Computed values

With r2SCAN, we obtain for the (101̄0) face of Ta₈C₅ [P6₃mc, no. 186] a surface energy of 2.71 J/m2.
With r2SCAN, we obtain for the (101) surface of Sc2Si2O7 [P43212] a surface energy of 1.22 J/m2.
Calculations on the (101) face of C₁₆H₁₇O₂N [P2₁, no. 4] with r2SCAN+D4 yield a surface energy of 0.14 J/m2.
With r2SCAN, we obtain for the (100) face of BaCoGaGe₂ [I4mm, no. 107] a surface energy of 0.71 J/m2.
With r2SCAN, we obtain for the (0001) face of CdSe₃I₂ [P3̄, no. 147] a surface energy of 0.02 J/m2.
Calculations on the (211) face of RbGa₃O₅ [P2₁2₁2₁, no. 19] with r2SCAN (remark: may be polar) yield a surface energy of 0.90 J/m2.
With r2SCAN, we obtain for the (001) surface of K2Ta2MoTeO12 [C2] a surface energy of 0.77 J/m2.
Calculations on the (10-14) surface of NiIn8Se7 [R3m] (no spin) with r2SCAN+rVV10 (remark: perhaps lowered by a distortion) yield a surface energy of 0.50 J/m2.
Calculations on the (101̄0) face of w-boron nitride [P6₃mc, no. 186] with r2SCAN yield a surface energy of 2.16 J/m2.
Calculations on the (001) face of Zr₂Pt₇Au [C2/m, no. 12] with r2SCAN yield a surface energy of 1.17 J/m2.
Calculations on the (101̄3) face of BaCuSi [P6₃/mmc, no. 194] (differently terminated) with r2SCAN yield a surface energy of 0.80 J/m2.
With PBEsol, we obtain for the (041) face of NbMoN₃ [Cmcm, no. 63] (remark: perhaps lowered by a distortion) a surface energy of 1.24 J/m2.
Calculations on the (112̄3) face of CuAu₃Be₄ [R3, no. 146] with r2SCAN yield a surface energy of 1.41 J/m2.
With r2SCAN, we obtain for the (210) face of lithia (Li₂O) [P4₂/mnm, no. 136] a surface energy of 0.89 J/m2.
With r2SCAN, we obtain for the (301) face of La₂InGe₂ [P4/mbm, no. 127] a surface energy of 0.89 J/m2.
With r2SCAN+rVV10, we obtain for the (001) face of ThZr₄Ti₂TcSe₁₆ [C2/m, no. 12] a surface energy of 0.16 J/m2.